Mg4CoIr3Sn4 (I-42m) by MACE-MPA-0 (machine-learned potential) → bulk modulus 78 GPa
Ti4Nb4Si5Ge3 (Pm), neutral Nb vacancy (next to 2 Ge, 2 Nb, 6 Si and 2 Ti), 32-atom cell, from the pure elements by r²SCAN → formation energy 2.0 eV
MgLa2 (Cmcm) by r²SCAN → density of states within about 0.2 eV of the Fermi level 1.164 states/eV per atom
Mo4S5Se2Te (Pm), sheet, 2 layers by LDA (remark: doubtful) → ionization energy 4.8 eV